Simulation summary

1. monoclinic GaNi2Mg2 (#15): r2SCAN average Bader charge of Mg 1.56 e, average Bader charge of Ni -1.32 e, average Bader charge of Ga -0.49 e
2. monoclinic Pd7La3Si4 (#12): r2SCAN average Bader charge of La 1.55 e, average Bader charge of Pd -0.67 e, average Bader charge of Si 0.00 e
3. orthorhombic KBr7 (#63): r2SCAN+rVV10 average Bader charge of K 0.86 e, average Bader charge of Br -0.12 e
4. HfGeTe (P4/nmm): r2SCAN average Bader charge of Hf 1.67 e, average Bader charge of Ge -0.68 e, average Bader charge of Te -0.98 e